DFT results

Nb2CN (P3m1) by PBEsol → density of states within about 0.4 eV of the Fermi level 0.373 states/eV per atom
VTi3Ge4Si4 (C2), neutral Si_Ge (next to 3 Ge, 2 Si, 2 Ti and 3 V), 36-atom supercell by PBEsol → density of states within about 0.4 eV of the Fermi level 0.345 states/eV per atom
CoLaAs2 (C2/m), Cu_Co, 1 of 8 replaced by r²SCAN (remark: doubtful: the cells may differ in a second way, such as a distortion that only some of them made, so their differences needn't come from the stated change) → density of states within about 0.4 eV of the Fermi level 0.539 states/eV per atom, spin polarisation near the Fermi level -5.90 %, net spin moment of the cell 8.69 μB
B2 TiRu (Pm-3m) by MS-PBEl → density of states within about 0.4 eV of the Fermi level 0.244 states/eV per atom
ZrTiSe4 (P2/m) by SOGGA11 → density of states within about 0.4 eV of the Fermi level 0.241 states/eV per atom
Hf3Zr2C2N3 (Cm) by HSE12 → density of states within about 0.4 eV of the Fermi level 0.191 states/eV per atom
TiMo3S4Se4 (P3m1), Br substituting for S (site 1 of 4), 1 in 16 by LDA → density of states within about 0.4 eV of the Fermi level 0.288 states/eV per atom
CuNi2Mo (P4/mmm), Zn_Ni, 1 of 16 replaced by PBEsol → density of states within about 0.4 eV of the Fermi level 0.749 states/eV per atom
Pd9CuIn2 (P4/mmm) by BEEF-vdW → density of states within about 0.4 eV of the Fermi level 0.813 states/eV per atom
NiPd4Co5 (P3m1), Pt_Co (site 3 of 5), Pt doping level: 20% by r²SCAN → density of states within about 0.4 eV of the Fermi level 0.897 states/eV per atom, spin polarisation near the Fermi level -65.14 %, net spin moment of the cell 10.24 μB, largest spin moment on one atom 2.184 μB
Ga2Sc5Te (Fmmm), neutral Vac_Ga, 32-atom supercell by HISS → density of states within about 0.4 eV of the Fermi level 0.767 states/eV per atom
Ir3Ru3W2 (P-6m2), Mo_W (site 1 of 2), 1 of 6 replaced by HSE06 → density of states within about 0.4 eV of the Fermi level 0.331 states/eV per atom
ZnCaGe (P-6m2), neutral Vac_Zn (site 1 of 2), 36-atom supercell by PBEsol (remark: doubtful: the average over energy may be far from the value at the Fermi level itself, and can even change the other way) → density of states within about 0.4 eV of the Fermi level 0.367 states/eV per atom
In4Ga3Te6Se (P-1), neutral Se-on-In antisite (next to 1 Se and 5 Te), 28-atom cell by HSE06 → density of states within about 0.4 eV of the Fermi level 0.341 states/eV per atom
Cu3Au-type Pt3Ti, Sn_Pt, 1 of 24 replaced by HSE06 → density of states within about 0.4 eV of the Fermi level 0.583 states/eV per atom
Os2USi2 (Fmmm) by PBEsol → density of states within about 0.4 eV of the Fermi level 1.208 states/eV per atom, largest spin moment on one atom 1.395 μB
NbW3S6Se2 (P3m1), P substituting for Se (site 2 of 2), 1 in 8 by r2SCAN+rVV10+SOC → density of states within about 0.4 eV of the Fermi level 0.280 states/eV per atom
Cu9Pd2Pt (P4/mmm) by r2SCAN+SOC → density of states within about 0.4 eV of the Fermi level 0.391 states/eV per atom
Fe2RuOsP4 (Pm) by r²SCAN → density of states within about 0.4 eV of the Fermi level 0.322 states/eV per atom, spin polarisation near the Fermi level -16.80 %, shear modulus (Hill average) 126.0 GPa, Young's modulus (Hill average) 317.4 GPa, largest spin moment on one atom 0.476 μB, energy of mixing from RuFeP2 and OsFeP2 in the Pmc21 structure -3.701 meV/atom
Pt3VS8 (P-3m1), Rh_Pt (site 1 of 2), 1 of 9 replaced by HSE06+D3(BJ) → density of states within about 0.4 eV of the Fermi level 0.167 states/eV per atom, spin polarisation near the Fermi level 43.58 %, net spin moment of the cell 3.088 μB, largest spin moment on one atom 1.197 μB
NiAgCu2Al6 (P3m1), Mn substituting for Ni, 1 in 4 by BEEF-vdW → density of states within about 0.4 eV of the Fermi level 0.249 states/eV per atom
Sn3GeSi2 (Cm), neutral Sn_Ge, 36-atom supercell by r²SCAN → density of states within about 0.4 eV of the Fermi level 0.052 states/eV per atom
Zn5Au2Pd (C2/m) by HSE06 → density of states within about 0.4 eV of the Fermi level 0.198 states/eV per atom
TiTa3C3Si (Cm) by PBEsol → density of states within about 0.4 eV of the Fermi level 0.332 states/eV per atom
Ag5Y2Mg (I4/mmm), neutral Vac_Ag (next to 8 Ag, 2 Mg and 4 Y), 32-atom supercell by r²SCAN → density of states within about 0.4 eV of the Fermi level 0.510 states/eV per atom
BaPtPdIn2 (P4/nmm), neutral Ba interstitial, 30-atom cell by HSE06 → density of states within about 0.4 eV of the Fermi level 0.431 states/eV per atom
ZnPtHfMg (F-43m) by optB88-vdW → density of states within about 0.4 eV of the Fermi level 0.435 states/eV per atom
CaZn4Ge3 (P4/mmm), neutral Ge vacancy (8-fold site), 32-atom cell by HSE06 (remark: doubtful) → density of states within about 0.4 eV of the Fermi level 0.205 states/eV per atom
AlIrV6 (Pm-3), neutral Va_V, 32-atom supercell by r²SCAN → density of states within about 0.4 eV of the Fermi level 0.906 states/eV per atom
FeSn2 (Fmmm), Ca substituting for Sn (site 1 of 2), 1 in 24 by r2SCAN+rVV10 → density of states within about 0.4 eV of the Fermi level 0.448 states/eV per atom, spin polarisation near the Fermi level 0.53 %, net spin moment of the cell 0.594 μB, largest spin moment on one atom 2.627 μB
Rh5Ge7 (I4mm), neutral Ge-on-Rh antisite (5-fold site), 36-atom cell by r²SCAN → density of states within about 0.4 eV of the Fermi level 0.339 states/eV per atom
GaCoRuZr (F-43m) by rMS-RPBEl → density of states within about 0.4 eV of the Fermi level 0.217 states/eV per atom